| compound | symmetry | system | theory | density of electronic states g(E) within roughly 0.2 eV on either side of the Fermi level [states/eV per atom] |
|---|---|---|---|---|
| CuLaRbO3 | #44 | at p = 2 GPa | revTPSS | 0.148 |